Calculated properties

r²SCAN+rVV10 predicts that a Cl atom (in Cl4Ta; bonded to Ta; one of 4 alike) of the adsorbed product of the step O-H* + TaCl5 → O-TaCl4* + HCl on hydroxylated hexagonal La2O3(0001), with 10.0 OH per nm² (coverage 0.83 per nm²) (remark: one of several forms of this termination; the surface is metastable, as it has a lower form; the product may have lower forms) has a r(Cl-Ta) of 2.35 Å and a height h above the top non-H atom of the adsorbate-free slab of 2.8 Å.